{"compound": "hexagonal La2O3", "system": "F substituting for O (F_O), ground-state structure at each charge state q", "method": "r2SCAN meta-GGA", "remark": "not checked against measurements", "relaxation volume of the defect with charge +1, electron chemical potential at the VBM [Å³]": 2.5, "relaxation volume in charge state +1 with the Fermi level at the conduction band minimum [Å³]": 2.8, "linear strain dependence of the formation energy under in-plane biaxial tension on (001), defect charge +1, Fermi level pinned at the valence band edge [meV/%]": -14, "slope of defect formation energy vs. tensile strain, uniaxial stress along [100], charge +1, Fermi level at the valence band edge [meV/%]": -3}
{"compound": "free-standing (111) slab of polar orthorhombic (Pca21) HfO2 with 5 cation layers", "system": "polar along c, each face carrying 4 NH in place of 4 O per 45 Å²", "method": "PBEsol on r2SCAN+rVV10 geometries", "remark": "not checked against measurements; sensitive to the arrangement of H", "vacuum level step across the film (positive-polarization side minus negative-polarization side) [eV]": -1.46}
{"compound": "CCHCHCO* → CCHCHC* + O* on Rh(111)", "method": "harmonic transition-state theory on rev-vdW-DF2", "remark": "this method missed its lab check on barriers", "decadic logarithm of the forward rate coefficient in s⁻¹ at 200 °C": -4.5, "decadic logarithm of the forward rate coefficient in s⁻¹ at 300 °C": -1.4, "decadic logarithm of the forward rate coefficient in s⁻¹ at 400 °C": 0.9, "log₁₀(k_−1/s⁻¹), reverse step, per site with θ = 1 for each reacting adsorbate, T = 300 °C": -1.5}
{"compound": "an isolated pair of neutral Si and Ni atoms", "system": "lowest electronic state found", "method": "scalar-relativistic r2SCAN", "highest occupied one-electron energy level at an internuclear separation of 1.8 Å [eV]": -4.80}
{"compound": "overall reaction MoI4(g) + 4 SiH(CH3)3(g) → Mo(s) + 4 SiI(CH3)3(g) + 2 H2(g)", "method": "ωB97M(2) with measured sublimation enthalpies", "remark": "the same calculation in ωB97M-V missed its lab check", "reaction enthalpy at 298 K [eV]": -3.27}
{"compound": "standard-density a-SiO2 network prepared by the bond-switch technique", "system": "reaction Si-O + HF → Si-F + H-O of one molecule with one Si-O bond, single typical site: bond length 1.63 Å, Si under attack with 4 O neighbors, departing O with 2 Si neighbors and a bond angle of 130°", "method": "transition-state theory on r2SCAN+rVV10", "remark": "not checked against measurements; the glass is a bond-switching model; no tunnelling or back reaction", "lg A at 25 °C (prefactor A in s⁻¹, incl. ZPVE contribution)": 13.3, "log10 of the rate constant in s⁻¹ from the pre-reaction complex at 400 °C": 1.0, "log10 of the reaction rate per bond in s⁻¹ at 400 °C, in equilibrium with the gas at 1 bar": -2.1, "lg A at 400 °C (prefactor A in s⁻¹, incl. ZPVE contribution)": 12.5, "log10 of the rate constant in s⁻¹ from the pre-reaction complex at 900 °C": 5.7, "log10 of the reaction rate per bond in s⁻¹ at 900 °C, in equilibrium with the gas at 1 bar": 1.2}
{"compound": "gaseous In(dmp)⁺", "system": "doublet, cation of: (3-dimethylaminopropyl)indium", "method": "ωB97X-D3(BJ)", "center-to-ligand In-C separation [Å]": 2.282, "In-N internuclear distance [Å]": 2.390, "θ(C–In–N) [deg]": 82}
{"compound": "CH3I on Co/Si-terminated CoSi(100)", "method": "rev-vdW-DF2", "ZPE change on adsorption [eV]": 0.02, "net atoms-in-molecules (AIM) charge of the adsorbate [e]": 0.11, "Δφ on adsorption at 1.17 nm² per adsorbate [eV]": -0.57, "upper end of the adsorbate's harmonic vibrational spectrum [1/cm]": 3099}